{"formula": "VTiSi", "sg": "F-43m", "xc": "PBE", "magnetic moment per atom [μB per atom]": 1.2}
{"formula": "MnBiS₃", "sg": "C2/m", "xc": "rev-vdW-DF2", "magnetic moment per atom [μB per atom]": 0.0}
{"formula": "wolframite-type MnMoO₄", "xc": "PBE+U", "magnetic moment per atom [μB per atom]": 0.0}
{"formula": "CoAu₃AgCd₃", "sg": "P4mm", "case": "-2.4% uniaxial strain parallel to [001]", "xc": "PBE", "magnetic moment per atom [μB per atom]": 0.2}